First-principles data

crystal; space group; system; method; result
VSn2S6; R-3; sheet, 2 layers; HSE06+D3(BJ); density of states within about 0.2 eV of the Fermi level 0.222 states/eV per atom
Zr2NbCN2; P-3m1; (10-10) surface, 11.1 Å film; r2SCAN meta-GGA; density of states within about 0.2 eV of the Fermi level 0.371 states/eV per atom
intermetallic MgLaAu2Zn2; P-3m1, trigonal; (11-20)-oriented surface, d_slab = 6.7 Å; AM05; density of states within about 0.2 eV of the Fermi level 0.687 states/eV per atom
Ti4SiBi2; -; (101) slab, ~9 Å thick, indexed on the ordered crystal's axes, outermost Ti replaced by Hf; DFT (PBEsol); density of states within about 0.2 eV of the Fermi level 1.190 states/eV per atom
intermetallic La2RuCo3; P63/mmc, hexagonal; (10-10)-oriented surface, d_slab = 13.3 Å; r2SCAN meta-GGA; "density of states within about 0.2 eV of the Fermi level 0.804 states/eV per atom; spin polarisation near the Fermi level -25.02 %; largest spin moment on one atom 1.839 μB"
intermetallic Ca4PdIn; C2/c, monoclinic; (001)-oriented surface, d_slab = 11.2 Å; r2SCAN+SOC; density of states within about 0.2 eV of the Fermi level 0.559 states/eV per atom
titanium tungsten chromium nitride (TiWCr2N2); P4mm, tetragonal; (110)-oriented surface, d_slab = 4.1 Å; r2SCAN meta-GGA; density of states within about 0.2 eV of the Fermi level 0.588 states/eV per atom
intermetallic Ti3Rh; Cmcm, orthorhombic; (001)-oriented surface, d_slab = 8.8 Å; rev-vdW-DF2; density of states within about 0.2 eV of the Fermi level 1.291 states/eV per atom